We ran DFT (r2SCAN) on an O atom (bonded to 1 In, 1 Ga and 1 Zn; 2.90 Å from the defect) at an O vacancy holding one H (charge +1; as H on metal; the missing O was bonded to 2 In and 1 Ga; nearest metals Ga at 1.7 Å, In at 2.1 Å, Zn at 3.3 Å, In at 3.4 Å and In at 3.6 Å) in reduced-density amorphous InGaZnO4 (ρ = 4.75 g cm⁻³) (remark: not checked against measurements; a learned potential made the glass; includes a lasting rearrangement of the glass; without the cell's charged background, about 0.2 eV higher per unit of positive charge; with the core hole its sign may differ) and found that its initial-state ΔBE(O 1s) vs. the O mean in the defect-free film is 0.04 eV and its initial-state O 1s core-level binding energy shift relative to the same atom in the defect-free structure is 0.19 eV.